Cu (space group Fm-3m), kink in the close-packed A ledge with a square microfacet on the (111) surface plane, calculated on vicinal (15 13 23) with 8.3 Å wide terraces and a kink–kink distance of 11.4 Å, no reconstruction by DFT-PBEsol (remark: the same calculation in r2SCAN+rVV10 missed its lab check; not converged with the slab's thickness or the k-mesh) → estimated mean kink–kink distance for noninteracting thermal kinks at T = 25 °C 52 nm, estimated mean kink–kink distance for noninteracting thermal kinks at T = 200 °C 5.8 nm